Computed values

Task: estimate the optB88-vdW//r2SCAN+rVV10 result for the reaction RuCpEt(CO)2 → Ru(C5H5)Et(CO)* + CO (RuCpEt(CO)2 = dicarbonyl(cyclopentadienyl)(ethyl)ruthenium) at a full inhibitor layer of (dimethylamino)trimethylsilane (bound by SiMe3(NMe2) + H* → SiC3H9* + C2H7N; 0.7 per nm²) on methylated amorphous SiO2 (a model of SiOCH), with 2.8 Si-CH3 and 1.4 OH per nm² (1.45 nm² cell) (remark: not checked against measurements; an unconfirmed saddle; one patch of a glass that a learned potential made; the slab may have a lower form).
Answer: apparent activation energy relative to the separated reactants 1.46 eV, barrier height measured from the adsorbed state 2.30 eV and increase in TS energy caused by the inhibitor, relative to the uninhibited surface, each at its best site 0.35 eV